DFT results

Calculations on a phosphorus substitutional on silicon in β-silicon nitride [P63/m, hexagonal] (defect charge -1, off-center P resembling an interstitial next to a vacancy, scattering by free carriers excluded, 1e20 defects per cm³) with r2SCAN + T-matrix and Boltzmann transport (remark: this method missed its lab check on dopants that give free carriers; this method makes the pure crystal's conductivity far too high) yield an average defect scattering rate of 2 THz phonons from mass contrast alone of 0.0014 ns⁻¹, an average defect scattering rate of 3 THz phonons from mass contrast alone of 0.0095 ns⁻¹, an average defect scattering rate of 4 THz phonons from mass contrast alone of 0.024 ns⁻¹, an average defect scattering rate of 6 THz phonons from mass contrast alone of 0.18 ns⁻¹, an average defect scattering rate of 8 THz phonons from mass contrast alone of 0.63 ns⁻¹ and an average defect scattering rate of 12 THz phonons from mass contrast alone of 0.78 ns⁻¹.
With HSE06 (partly with r2SCAN force constants) + T-matrix and Boltzmann transport, we obtain for a titanium substitutional on indium in zinc blende indium arsenide ([defect] = 1×10²⁰ cm⁻³, q = +1, ignoring scattering from mobile carriers) (remark: the same calculation in r2SCAN missed its lab check on dopants that give free carriers) an average defect scattering rate of 0.5 THz phonons from mass contrast alone of 0.018 ns⁻¹, an average defect scattering rate of 1 THz phonons from mass contrast alone of 0.40 ns⁻¹, an average defect scattering rate of 1.5 THz phonons from mass contrast alone of 4.3 ns⁻¹ and an average defect scattering rate of 2 THz phonons from mass contrast alone of 27 ns⁻¹.
With HSE06 (partly with r2SCAN force constants) + T-matrix and Boltzmann transport, we obtain for a phosphorus substitutional on zinc in indium gallium zinc oxide [R3m, rhombohedral] (ordered host, 1×10²⁰ defects per cm³ in charge state +3, excluding free-carrier scattering) (remark: the same calculation in r2SCAN missed its lab check on dopants that give free carriers; the real, disordered material conducts heat much less well) an average defect scattering rate of 0.5 THz phonons from mass contrast alone of 0.0013 ns⁻¹, an average defect scattering rate of 1 THz phonons from mass contrast alone of 0.021 ns⁻¹, an average defect scattering rate of 1.5 THz phonons from mass contrast alone of 0.11 ns⁻¹, an average defect scattering rate of 2 THz phonons from mass contrast alone of 0.39 ns⁻¹, an average defect scattering rate of 3 THz phonons from mass contrast alone of 4.5 ns⁻¹ and an average defect scattering rate of 4 THz phonons from mass contrast alone of 15 ns⁻¹.
With r2SCAN + T-matrix and Boltzmann transport, we obtain for a germanium substitutional on zinc in wurtzite zinc oxide ([defect] = 1×10²⁰ cm⁻³, q = +2, ignoring scattering from mobile carriers) (remark: this method missed its lab check on dopants that give free carriers) an average defect scattering rate of 1.5 THz phonons from mass contrast alone of 0.013 ns⁻¹, an average defect scattering rate of 2 THz phonons from mass contrast alone of 0.050 ns⁻¹, an average defect scattering rate of 3 THz phonons from mass contrast alone of 0.72 ns⁻¹ and an average defect scattering rate of 4 THz phonons from mass contrast alone of 0.88 ns⁻¹.
Calculations on an yttrium substitutional on gallium in cubic gallium arsenide (with 1 × 10²⁰ cm⁻³ of charge-neutral defects) with r2SCAN + T-matrix and Boltzmann transport (remark: this method missed its lab check) yield an average defect scattering rate of 0.5 THz phonons from mass contrast alone of 0.00085 ns⁻¹, an average defect scattering rate of 1 THz phonons from mass contrast alone of 0.018 ns⁻¹, an average defect scattering rate of 1.5 THz phonons from mass contrast alone of 0.16 ns⁻¹, an average defect scattering rate of 2 THz phonons from mass contrast alone of 1.5 ns⁻¹, an average defect scattering rate of 3 THz phonons from mass contrast alone of 2.5 ns⁻¹ and an average defect scattering rate of 4 THz phonons from mass contrast alone of 0.45 ns⁻¹.
With r2SCAN + T-matrix and Boltzmann transport, we obtain for a zirconium substitutional on boron in zinc blende boron arsenide (defect charge +1, Zr in a relaxed off-site position, scattering by free carriers excluded, 1e20 defects per cm³) (remark: this method missed its lab check on dopants that give free carriers) an average defect scattering rate of 1.5 THz phonons from mass contrast alone of 0.31 ns⁻¹, an average defect scattering rate of 2 THz phonons from mass contrast alone of 1.2 ns⁻¹, an average defect scattering rate of 3 THz phonons from mass contrast alone of 13 ns⁻¹, an average defect scattering rate of 4 THz phonons from mass contrast alone of 84 ns⁻¹, an average defect scattering rate of 6 THz phonons from mass contrast alone of 30 ns⁻¹ and an average defect scattering rate of 8 THz phonons from mass contrast alone of 30 ns⁻¹.
Calculations on Be on C's site in 3C-SiC [F-43m] (neutral, 2 unpaired electrons, 1e20 defects/cm³) with PBEsol (partly with r2SCAN force constants) + T-matrix and Boltzmann transport (remark: the same calculation in r2SCAN missed its lab check; leaves out scattering by the defect's spin or reorientation; from a small supercell, whose images affect the defect strongly) yield an average defect scattering rate of 2 THz phonons from mass contrast alone of 0.00084 ns⁻¹, an average defect scattering rate of 3 THz phonons from mass contrast alone of 0.0044 ns⁻¹, an average defect scattering rate of 4 THz phonons from mass contrast alone of 0.015 ns⁻¹, an average defect scattering rate of 6 THz phonons from mass contrast alone of 0.084 ns⁻¹, an average defect scattering rate of 8 THz phonons from mass contrast alone of 0.38 ns⁻¹ and an average defect scattering rate of 12 THz phonons from mass contrast alone of 0.41 ns⁻¹.
Calculations on a copper substitutional on aluminum in alpha-alumina [R-3c, rhombohedral] (defect charge -2, Cu in a relaxed off-site position, scattering by free carriers excluded, 1e20 defects per cm³) with HSE06 (partly with r2SCAN force constants) + T-matrix and Boltzmann transport (remark: the same calculation in r2SCAN missed its lab check on dopants that give free carriers) yield an average defect scattering rate of 2 THz phonons from mass contrast alone of 0.15 ns⁻¹, an average defect scattering rate of 3 THz phonons from mass contrast alone of 0.99 ns⁻¹, an average defect scattering rate of 4 THz phonons from mass contrast alone of 4.6 ns⁻¹, an average defect scattering rate of 6 THz phonons from mass contrast alone of 85 ns⁻¹, an average defect scattering rate of 8 THz phonons from mass contrast alone of 80 ns⁻¹ and an average defect scattering rate of 12 THz phonons from mass contrast alone of 36 ns⁻¹.
With PBEsol (partly with r2SCAN force constants) + T-matrix and Boltzmann transport, we obtain for a carbon substitutional on tin in rutile tin dioxide [P42/mnm, tetragonal] (q = 0, C displaced into an interstitial–vacancy-like geometry, n_def = 1 × 10²⁰ cm⁻³) (remark: the same calculation in r2SCAN missed its lab check) an average defect scattering rate of 1.5 THz phonons from mass contrast alone of 0.66 ns⁻¹, an average defect scattering rate of 2 THz phonons from mass contrast alone of 2.1 ns⁻¹, an average defect scattering rate of 3 THz phonons from mass contrast alone of 12 ns⁻¹, an average defect scattering rate of 4 THz phonons from mass contrast alone of 37 ns⁻¹, an average defect scattering rate of 6 THz phonons from mass contrast alone of 52 ns⁻¹ and an average defect scattering rate of 8 THz phonons from mass contrast alone of 60 ns⁻¹.
With r2SCAN + T-matrix and Boltzmann transport, we obtain for an aluminum substitutional on gallium in zinc blende gallium phosphide (with 1 × 10²⁰ cm⁻³ of charge-neutral defects) (remark: this method missed its lab check) an average defect scattering rate of 0.5 THz phonons from mass contrast alone of 0.0034 ns⁻¹, an average defect scattering rate of 1 THz phonons from mass contrast alone of 0.057 ns⁻¹, an average defect scattering rate of 1.5 THz phonons from mass contrast alone of 0.32 ns⁻¹, an average defect scattering rate of 2 THz phonons from mass contrast alone of 1.2 ns⁻¹ and an average defect scattering rate of 3 THz phonons from mass contrast alone of 12 ns⁻¹.
With r2SCAN + T-matrix and Boltzmann transport, we obtain for an indium substitutional on beryllium in wurtzite beryllium oxide ([defect] = 1×10²⁰ cm⁻³, q = +1, ignoring scattering from mobile carriers) (remark: this method missed its lab check on dopants that give free carriers) an average defect scattering rate of 3 THz phonons from mass contrast alone of 21 ns⁻¹, an average defect scattering rate of 4 THz phonons from mass contrast alone of 310 ns⁻¹, an average defect scattering rate of 6 THz phonons from mass contrast alone of 140 ns⁻¹, an average defect scattering rate of 8 THz phonons from mass contrast alone of 58 ns⁻¹, an average defect scattering rate of 12 THz phonons from mass contrast alone of 48 ns⁻¹ and an average defect scattering rate of 16 THz phonons from mass contrast alone of 59 ns⁻¹.
With PBEsol (partly with r2SCAN force constants) + T-matrix and Boltzmann transport, we obtain for Na on In's site in zinc-blende InP [F-43m] (charge -2, no free-carrier scattering, 1e20 defects/cm³) (remark: the same calculation in r2SCAN missed its lab check on dopants that give free carriers) an average defect scattering rate of 0.5 THz phonons from mass contrast alone of 0.036 ns⁻¹, an average defect scattering rate of 1 THz phonons from mass contrast alone of 0.67 ns⁻¹, an average defect scattering rate of 1.5 THz phonons from mass contrast alone of 4.9 ns⁻¹, an average defect scattering rate of 2 THz phonons from mass contrast alone of 26 ns⁻¹ and an average defect scattering rate of 3 THz phonons from mass contrast alone of 140 ns⁻¹.
With HSE06 (partly with r2SCAN force constants) + T-matrix and Boltzmann transport, we obtain for an aluminum substitutional on germanium in zinc blende GeSi [F-43m, cubic] (ordered host, 1×10²⁰ defects per cm³ in charge state -1, excluding free-carrier scattering) (remark: the same calculation in r2SCAN missed its lab check on dopants that give free carriers; the real, disordered material conducts heat much less well) an average defect scattering rate of 0.5 THz phonons from mass contrast alone of 0.0037 ns⁻¹, an average defect scattering rate of 1 THz phonons from mass contrast alone of 0.059 ns⁻¹, an average defect scattering rate of 1.5 THz phonons from mass contrast alone of 0.31 ns⁻¹, an average defect scattering rate of 2 THz phonons from mass contrast alone of 1.1 ns⁻¹, an average defect scattering rate of 3 THz phonons from mass contrast alone of 10 ns⁻¹ and an average defect scattering rate of 4 THz phonons from mass contrast alone of 42 ns⁻¹.
With PBEsol (partly with r2SCAN force constants) + T-matrix and Boltzmann transport, we obtain for Sc on Hf's site in monoclinic HfO2 [P21/c] (charge -1, no free-carrier scattering, 1e20 defects/cm³) (remark: the same calculation in r2SCAN missed its lab check on dopants that give free carriers; the host's anharmonic force constants fit less well than usual) an average defect scattering rate of 1.5 THz phonons from mass contrast alone of 0.61 ns⁻¹, an average defect scattering rate of 2 THz phonons from mass contrast alone of 1.9 ns⁻¹, an average defect scattering rate of 3 THz phonons from mass contrast alone of 11 ns⁻¹, an average defect scattering rate of 4 THz phonons from mass contrast alone of 36 ns⁻¹, an average defect scattering rate of 6 THz phonons from mass contrast alone of 50 ns⁻¹ and an average defect scattering rate of 8 THz phonons from mass contrast alone of 28 ns⁻¹.
With PBEsol (partly with r2SCAN force constants) + T-matrix and Boltzmann transport, we obtain for Er on Ga's site in beta-Ga2O3 [C2/m] (octahedral Ga site, neutral, 1e20 defects/cm³) (remark: the same calculation in r2SCAN missed its lab check; the longest shear waves are probably too slow) an average defect scattering rate of 1 THz phonons from mass contrast alone of 0.21 ns⁻¹.
Calculations on a tungsten substitutional on boron in zinc blende boron nitride (charge 0, 1 unpaired e⁻, defect conc. 1E20/cm³) with HSE06 (partly with r2SCAN force constants) + T-matrix and Boltzmann transport (remark: the same calculation in r2SCAN missed its lab check; leaves out scattering by the defect's spin or reorientation; from a small supercell, whose images affect the defect strongly; the force constants are rough) yield an average defect scattering rate of 3 THz phonons from mass contrast alone of 8.7 ns⁻¹, an average defect scattering rate of 4 THz phonons from mass contrast alone of 71 ns⁻¹, an average defect scattering rate of 6 THz phonons from mass contrast alone of 660 ns⁻¹, an average defect scattering rate of 8 THz phonons from mass contrast alone of 120 ns⁻¹, an average defect scattering rate of 12 THz phonons from mass contrast alone of 57 ns⁻¹ and an average defect scattering rate of 16 THz phonons from mass contrast alone of 55 ns⁻¹.
With PBEsol (partly with r2SCAN force constants) + T-matrix and Boltzmann transport, we obtain for a substitutional aluminum impurity in c-silicon ([defect] = 1×10²⁰ cm⁻³, q = -1, ignoring scattering from mobile carriers) (remark: the same calculation in r2SCAN missed its lab check on dopants that give free carriers) an average defect scattering rate of 1 THz phonons from mass contrast alone of 5e-05 ns⁻¹, an average defect scattering rate of 1.5 THz phonons from mass contrast alone of 0.00028 ns⁻¹, an average defect scattering rate of 2 THz phonons from mass contrast alone of 0.0010 ns⁻¹, an average defect scattering rate of 3 THz phonons from mass contrast alone of 0.013 ns⁻¹, an average defect scattering rate of 4 THz phonons from mass contrast alone of 0.072 ns⁻¹ and an average defect scattering rate of 6 THz phonons from mass contrast alone of 0.096 ns⁻¹.
With PBEsol (partly with r2SCAN force constants) + T-matrix and Boltzmann transport, we obtain for a chromium substitutional on boron in zinc blende boron phosphide [F-43m, cubic] (charge state +1, 2 unpaired electrons, free-carrier scattering neglected, defect concentration 1 × 10²⁰ cm⁻³) (remark: the same calculation in r2SCAN missed its lab check on dopants that give free carriers; leaves out scattering by the defect's spin or reorientation; from a small supercell, whose images affect the defect strongly) an average defect scattering rate of 1.5 THz phonons from mass contrast alone of 0.072 ns⁻¹, an average defect scattering rate of 2 THz phonons from mass contrast alone of 0.25 ns⁻¹, an average defect scattering rate of 3 THz phonons from mass contrast alone of 1.7 ns⁻¹, an average defect scattering rate of 4 THz phonons from mass contrast alone of 8.3 ns⁻¹, an average defect scattering rate of 6 THz phonons from mass contrast alone of 130 ns⁻¹ and an average defect scattering rate of 8 THz phonons from mass contrast alone of 69 ns⁻¹.
Calculations on a substitutional bromine impurity in cubic diamond (carbon) ([defect] = 1×10²⁰ cm⁻³, q = +1, ignoring scattering from mobile carriers) with HSE06 (partly with r2SCAN force constants) + T-matrix and Boltzmann transport (remark: the same calculation in r2SCAN missed its lab check on dopants that give free carriers; from a small supercell, whose images affect the defect strongly; the force constants are rough) yield an average defect scattering rate of 4 THz phonons from mass contrast alone of 1.8 ns⁻¹, an average defect scattering rate of 6 THz phonons from mass contrast alone of 17 ns⁻¹, an average defect scattering rate of 8 THz phonons from mass contrast alone of 190 ns⁻¹, an average defect scattering rate of 12 THz phonons from mass contrast alone of 210 ns⁻¹, an average defect scattering rate of 16 THz phonons from mass contrast alone of 73 ns⁻¹ and an average defect scattering rate of 24 THz phonons from mass contrast alone of 75 ns⁻¹.
Calculations on Si on Al's site in wurtzite AlN [P63mc] (charge +1, no free-carrier scattering, 1e20 defects/cm³) with HSE06 (partly with r2SCAN force constants) + T-matrix and Boltzmann transport (remark: the same calculation in r2SCAN missed its lab check on dopants that give free carriers) yield an average defect scattering rate of 2 THz phonons from mass contrast alone of 0.00020 ns⁻¹, an average defect scattering rate of 3 THz phonons from mass contrast alone of 0.0010 ns⁻¹, an average defect scattering rate of 4 THz phonons from mass contrast alone of 0.0036 ns⁻¹, an average defect scattering rate of 6 THz phonons from mass contrast alone of 0.026 ns⁻¹, an average defect scattering rate of 8 THz phonons from mass contrast alone of 0.18 ns⁻¹ and an average defect scattering rate of 12 THz phonons from mass contrast alone of 0.26 ns⁻¹.
With r2SCAN + T-matrix and Boltzmann transport, we obtain for a calcium substitutional on gallium in wurtzite gallium nitride ([defect] = 1×10²⁰ cm⁻³, q = -1, ignoring scattering from mobile carriers) (remark: this method missed its lab check on dopants that give free carriers) an average defect scattering rate of 1 THz phonons from mass contrast alone of 0.0080 ns⁻¹, an average defect scattering rate of 1.5 THz phonons from mass contrast alone of 0.041 ns⁻¹, an average defect scattering rate of 2 THz phonons from mass contrast alone of 0.13 ns⁻¹, an average defect scattering rate of 3 THz phonons from mass contrast alone of 0.69 ns⁻¹, an average defect scattering rate of 4 THz phonons from mass contrast alone of 2.8 ns⁻¹ and an average defect scattering rate of 6 THz phonons from mass contrast alone of 23 ns⁻¹.
With PBEsol (partly with r2SCAN force constants) + T-matrix and Boltzmann transport, we obtain for a platinum substitutional on indium in bixbyite indium oxide (S6 site of the In sublattice, net charge +1, 1x10^20 defects per cm^3, ignoring scattering by free electrons and holes) (remark: the same calculation in r2SCAN missed its lab check on dopants that give free carriers) an average defect scattering rate of 0.5 THz phonons from mass contrast alone of 0.0086 ns⁻¹, an average defect scattering rate of 1 THz phonons from mass contrast alone of 0.16 ns⁻¹, an average defect scattering rate of 1.5 THz phonons from mass contrast alone of 1.1 ns⁻¹, an average defect scattering rate of 2 THz phonons from mass contrast alone of 6.7 ns⁻¹, an average defect scattering rate of 3 THz phonons from mass contrast alone of 30 ns⁻¹ and an average defect scattering rate of 4 THz phonons from mass contrast alone of 26 ns⁻¹.
With HSE06 (partly with r2SCAN force constants) + T-matrix and Boltzmann transport, we obtain for a substitutional bismuth impurity in diamond-cubic germanium [Fd-3m, cubic] ([defect] = 1×10²⁰ cm⁻³, q = +1, ignoring scattering from mobile carriers) (remark: the same calculation in r2SCAN missed its lab check on dopants that give free carriers) an average defect scattering rate of 0.5 THz phonons from mass contrast alone of 0.040 ns⁻¹, an average defect scattering rate of 1 THz phonons from mass contrast alone of 0.95 ns⁻¹, an average defect scattering rate of 1.5 THz phonons from mass contrast alone of 14 ns⁻¹, an average defect scattering rate of 2 THz phonons from mass contrast alone of 75 ns⁻¹, an average defect scattering rate of 3 THz phonons from mass contrast alone of 25 ns⁻¹ and an average defect scattering rate of 4 THz phonons from mass contrast alone of 11 ns⁻¹.